r²SCAN+rVV10 predicts that the (10-12) surface plane of AcHgIn (P63mc, #186) has an E_surf of 1.0 J m-2.

r2SCAN gives Ag3Hg (Pm-3m, #221) a magnetic moment of 0.0 Bohr magnetons per atom.

r2SCAN predicts that HfTa7Ge8As7Se (Pm, #6) has a shear modulus of 101 GPa and a Young's modulus of 248 GPa.

r2SCAN predicts that BeGeP2 (Pna21, #33) has a formation enthalpy of -0.3 eV/atom.

r²SCAN+rVV10 gives Be2Si2C3 (I-4m2, #119) (temperature: 300, grain: 20) a r2SCAN BTE lattice thermal conductivity along c at 300 K of 54.93 W/m·K.

r²SCAN+rVV10 predicts that BaIn4Te7 (P4/mbm, #127) has a computed Kane parameter E_p for the transition across the lowest direct bandgap of 0.00 eV.

r2SCAN gives the (100) surface plane of Sc2Zr2GeO6(BO3)2 (C2, #5) an ionization potential of 7.4 eV.

r2SCAN gives AlSiAsO5 (P-1) a formation enthalpy of -2.5 eV/atom.